First-principles data

Task: estimate the RPBE//rev-vdW-DF2 result for IrCl(CO)3 adsorbed on Ir(111) precovered with 6.8 Cl per nm² (1.03 nm² cell) (remark: the same calculation in rev-vdW-DF2 missed its lab check on clean surfaces; it may split as it lands).
Answer: ΔΔE_ads vs. clean surface (positive = weaker binding) 2.24 eV

Q: What does optB88-vdW//rev-vdW-DF2 give for adsorbed SiH3SiH2 on Rh(211) with preadsorbed Si at 3.7 atoms/nm² (1.07 nm² cell) (remark: the same calculation in rev-vdW-DF2 missed its lab check on clean surfaces; a bond is so stretched that an adsorbate may be little more than its pieces; a pose with a barely broken bond is lower; an adsorbed state may be short-lived; the clean surface was searched harder than the layer)?
A: The ΔΔE_ads vs. clean surface (positive = weaker binding) is 0.18 eV.

Task: estimate the RPBE//rev-vdW-DF2 result for HCO* on Ru(0001) with C5H5 preadsorbed at 1.3 nm⁻² (1.59 nm² cell) (remark: the same calculation in rev-vdW-DF2 missed its lab check on clean surfaces; an adsorbed state may be short-lived; the clean surface's cell may differ in width).
Answer: ΔΔE_ads vs. clean surface (positive = weaker binding) -0.04 eV

Q: What does RPBE//rev-vdW-DF2 give for COOH adsorbed on Mo(110) precovered with 1.1 PhMe per nm² (1.75 nm² cell) (remark: the same calculation in rev-vdW-DF2 missed its lab check on clean surfaces; the clean surface's cell may differ in width)?
A: The ΔΔE_ads vs. clean surface (positive = weaker binding) is 0.03 eV.

Task: estimate the RPBE//rev-vdW-DF2 result for adsorbed Ni(CO)3 on Si-terminated NiSi2(111) carrying 15.6 pre-adsorbed Ni per nm² (1.15 nm² cell) (remark: the same calculation in rev-vdW-DF2 missed its lab check on clean surfaces; it binds differently on the clean surface).
Answer: ΔΔE_ads vs. clean surface (positive = weaker binding) -1.65 eV

Q: What does RPBE//rev-vdW-DF2 give for Co(iPr-dad)2 adsorbed on Co/Si-terminated CoSi(100) precovered with 5.1 Cl per nm² (1.56 nm² cell, iPr-dad: 1,4-diisopropyl-1,4-diazabutadiene) (remark: the same calculation in rev-vdW-DF2 missed its lab check on clean surfaces; it binds differently on the clean surface)?
A: The ΔΔE_ads vs. clean surface (positive = weaker binding) is -0.21 eV.

Task: estimate the r2SCAN+rVV10//rev-vdW-DF2 result for SiH2I* on iPr-DAD-precovered Si-terminated CoSi2(111) (0.7 iPr-DAD per nm²) (1.49 nm² cell, iPr-dad: 1,4-diisopropyl-1,4-diazabutadiene) (remark: the same calculation in rev-vdW-DF2 missed its lab check on clean surfaces; the clean surface's cell may differ in width).
Answer: ΔΔE_ads vs. clean surface (positive = weaker binding) -0.24 eV

Task: estimate the optB88-vdW//rev-vdW-DF2 result for PF3 adsorbed on Si-terminated MnP-type RhSi(011) (axes b < a < c) precovered with 15.2 Si per nm² (1.58 nm² cell) (remark: the same calculation in rev-vdW-DF2 missed its lab check on clean surfaces; it binds differently on the clean surface).
Answer: ΔΔE_ads vs. clean surface (positive = weaker binding) 0.78 eV